Calculated properties

HfTiN₂O (No. 107) by DFT-r2SCAN (remark: doubtful) -> orientationally averaged effective hole mass (harmonic average) 0.554 mₑ
InGa2Al3As4Sb2 (Cm) by DFT-r2SCAN -> electron effective mass m* 0.09 mₑ
LiYTe₂ (No. 123) by LDA+SOC -> D(E) averaged from about 0.2 eV below to about 0.2 eV above EF 0.174 states/eV per atom, Fermi velocity averaged over the Fermi surface 2.752 10⁵ m/s
In₂AlP₂As (No. 156) by B1WC -> calculated electronic band gap 1.80 eV